First-principles data

Al6 Sc1 Zr2 (P6/mmm) was studied in r2SCAN, where its E_f equals -0.51 eV/atom.